| Formula | Space group | Case | Theory | Remark | Result |
|---|---|---|---|---|---|
| Ba2Ge2AsP3 | C2 | +1.6% uniaxial strain along [001], other dimensions held | HSE06 hybrid DFT | - | mean nearest-neighbour distance 2.573 angstrom; shortest bond length from P to its first coordination sphere 2.335 angstrom; maximum first-shell bond length around phosphorus 2.343 angstrom |
| In2ZrSe3 | P21/m | +2.4% biaxial strain in the (010) plane, other dimensions held | r2SCAN+rVV10 | - | mean nearest-neighbour distance 2.775 angstrom; shortest bond length from In to its first coordination sphere 2.950 angstrom; maximum first-shell bond length around indium 3.712 angstrom |
| In2O7Ti2 | C2/m, #12 | under biaxial strain of +2% in the (001) plane, other dimensions fixed | HSE06 hybrid DFT | - | mean nearest-neighbour distance 1.895 angstrom; shortest bond length from Ti to its first coordination sphere 1.807 angstrom; maximum first-shell bond length around titanium 1.891 angstrom |
| alpha-tungsten(VI) oxide | P4/nmm, #129 | shear strain of +0.75% between the [001] and [100] directions | HSE06 hybrid DFT | doubtful: two programs disagree under PBEsol | mean nearest-neighbour distance 1.816 angstrom; shortest bond length from W to its first coordination sphere 1.740 angstrom; maximum first-shell bond length around tungsten 2.215 angstrom |